DFT results

r²SCAN+U gives Y₂Mn₃Sb₃O₁₄ (space group C2/m) a formation energy of -2.37 eV/atom. DFT-r2SCAN gives V₄Cr₃Al (space group P4/mmm) a formation energy of -0.04 eV/atom. DFT-r2SCAN predicts that GdScO2 (space group R-3m) has a formation energy of -3.09 eV/atom. DFT-r2SCAN predicts that Cr₃PdPt₁₂ (space group P4/mmm) has a formation energy of -0.27 eV/atom. DFT-r2SCAN predicts that Ta₂NiZn₃ (space group P6₃/mmc) has a formation energy of -0.16 eV/atom. DFT-r2SCAN gives La₆CoAu₂ (space group P2₁/c) a formation energy of -0.41 eV/atom. r²SCAN+rVV10 gives KNa₂AuS₂ (space group Pnnm) a formation energy of -1.03 eV/atom. DFT-r2SCAN predicts that Y₃Pd₂Ag₂ (space group Cmmm) has a formation energy of -0.57 eV/atom. DFT-r2SCAN gives CaNpS3 (space group Pnma) a formation energy of -2.07 eV/atom. DFT-r2SCAN gives quadruple perovskite PrCu₃Ru₄O₁₂ a formation energy of -1.36 eV/atom. DFT-r2SCAN predicts that CeNiSb2 (space group P21/m) has a formation energy of -0.81 eV/atom. DFT-r2SCAN predicts that Ti2V2GeSi (space group P4mm) has a formation energy of -0.68 eV/atom. DFT-r2SCAN gives TlAcTa₂O₇ (space group P4/mmm) a formation energy of -3.01 eV/atom. DFT-r2SCAN predicts that Y₂Rh₂In (space group Immm) has a formation energy of -0.84 eV/atom. r²SCAN+U gives Na₂FeCl₂F₄ (space group C2/m) a formation energy of -2.20 eV/atom. DFT-r2SCAN gives PdPtB (space group Pmn21) a formation energy of -0.30 eV/atom.